clean m-HfO2(-111), surface O atom (bonded to 2 Hf, and to Ti of the adsorbate; 0.1 Å above the adsorbate-free surface's top heavy atom) beside intact adsorbed TiCl4, coverage 0.76 × 10¹⁴ cm⁻² by r2SCAN ΔSCF on r2SCAN+rVV10 geometries (remark: its lab check passed, but had no case like this) -> O 1s BE (vs. E_vac of the adsorbate-free surface, one-point calibration to experiment) 536.27 eV, ΔBE(O 1s) vs. the substrate peak 0.79 eV, O 1s initial-state shift vs. the substrate line 0.86 eV, final-state term of ΔEB(O 1s) relative to the substrate peak -0.07 eV
α-cristobalite SiO2 (101) with silanol number αOH = 4.9 nm⁻² (single silanols), O atom (in a molecule with no bond to the surface; bonded to C; one of 2 alike) of intact adsorbed CoCp(CO)2, coverage 0.61 × 10¹⁴ cm⁻² by HSE06 ΔSCF on r2SCAN+rVV10 geometries (remark: its lab check passed, but had no case like this) -> O 1s BE (vs. E_vac of the adsorbate-free surface, one-point calibration to experiment) 539.50 eV, ΔBE(O 1s) vs. the substrate peak 1.55 eV
hydroxyl-terminated α-Al2O3(0001) at a bridging OH coverage of 15.3 nm⁻², surface O atom (bonded to H and 2 Al, and to Ti of the adsorbate; donating 2 H bonds to O; level with the adsorbate-free surface's top heavy atom; O-Al 1.86 to 2.02 Å, O-adsorbate Ti 2.20 Å) beside the adsorbed product of the step O-H* + TiCl4 → O-TiCl3* + HCl, coverage 0.73 × 10¹⁴ cm⁻² by r2SCAN ΔSCF on r2SCAN+rVV10 geometries (remark: its lab check passed, but had no case like this; the product may have lower forms) -> O 1s BE (vs. E_vac of the adsorbate-free surface, one-point calibration to experiment) 535.84 eV, ΔBE(O 1s) vs. the substrate peak 1.60 eV, O 1s initial-state shift vs. the substrate line 1.24 eV, final-state term of ΔEB(O 1s) relative to the substrate peak 0.36 eV
monoclinic HfO2(001) between Ti3AlC(001) electrodes, O atom (bonded to 2 Hf at 2.02 to 2.04 Å and 1 La at 2.45 Å; bonded to the added La; 4.9 Å into the monoclinic HfO2(001) from the electrode's outer plane) at La on Hf's site (2.8 Å into the monoclinic HfO2(001) from the electrode's outer plane) in a stack by r2SCAN ΔSCF (remark: atoms' shifts narrowly missed their lab check; one small model of the interface; the stack's own moments are left out; the oxide's binding energies are probably too high) -> O 1s BE (vs. EF, calibrated to one measured line) 531.12 eV
Ir(111) with one fcc-bound O atom per four top-layer Ir atoms (2×2 periodicity), surface O atom (bonded to Ir, and to C of the adsorbate; 0.8 Å above the adsorbate-free surface's top heavy atom) beside intact adsorbed benzene, coverage 0.98 × 10¹⁴ cm⁻² by PBEsol ΔSCF on r2SCAN+rVV10 geometries (remark: its lab check passed, but had no case like this; a bond of the surface opens) -> O 1s BE (vs. EF, one-point calibration to experiment) 529.88 eV
H–Si(100)(2×1) with one Si–H bond per dimer atom, O atom (in H2O, which has no bond to the surface; bonded to 2 H; donating an H bond to O) of reacted H2O2 (split into O (on Si) and H2O (with no bond to the surface)), coverage 0.85 × 10¹⁴ cm⁻² by HSE06 ΔSCF on r2SCAN+rVV10 geometries (remark: other products may be lower) -> O 1s BE (vs. E_vac of the adsorbate-free surface, one-point calibration to experiment) 537.67 eV
Ru(0001) slab with an ordered (2×2) overlayer of O adatoms in threefold hcp positions (¼ monolayer), surface O atom (bonded to 3 Ru, and to Ti of the adsorbate; 0.4 Å above the adsorbate-free surface's top heavy atom; one of 2 alike) beside the adsorbed product of the step TiCl4 → TiCl3* + Cl*, coverage 0.99 × 10¹⁴ cm⁻² by PBEsol ΔSCF on r2SCAN+rVV10 geometries (remark: its lab check passed, but had no case like this; the product may have lower forms) -> O 1s BE (vs. EF, one-point calibration to experiment) 530.46 eV
amorphous InGaZnO4 with 6.9 OH per nm², surface O atom (bonded to Ga, and to Mo of the adsorbate; level with the adsorbate-free surface's top heavy atom) beside the adsorbed product of the step O-H* + MoO2Cl2 → O-MoO2Cl* + HCl, coverage 0.86 per nm² by r2SCAN ΔSCF on r2SCAN+rVV10 geometries (remark: its lab check passed, but had no case like this; one small patch, and a learned potential made the glass; the surface is metastable, as it has a lower form; the product may have lower forms) -> O 1s BE (vs. E_vac of the adsorbate-free surface, one-point calibration to experiment) 536.26 eV, ΔBE(O 1s) vs. the substrate peak 1.72 eV, O 1s initial-state shift vs. the substrate line 1.37 eV, final-state term of ΔEB(O 1s) relative to the substrate peak 0.35 eV